Computed values

trigonal Cs2U(PO4)2 (space group P-3m1, #164) was studied in r2SCAN+U, where its electron effective mass equals 11.00 m₀. Within r2SCAN+rVV10, rhombohedral Cs3Ce3SnSe8 (space group R-3m, #166) is found to have a mean Bader effective charge Q_B of Cs of 0.79 e, a mean Bader effective charge Q_B of Ce of 1.84 e, a mean Bader effective charge Q_B of Sn of 1.21 e and a mean Bader effective charge Q_B of Se of -1.14 e. Within DFT-r2SCAN, EuAg2 (space group Imma) is found to have a R(450 nm) of 60 %, a R(550 nm) of 63 %, a R(633 nm) of 64 % and a R(650 nm) of 63 %. trigonal Pr2O2(CN2) (space group P-3m1, #164) was studied in DFT-r2SCAN, where its bulk modulus K equals 113 GPa.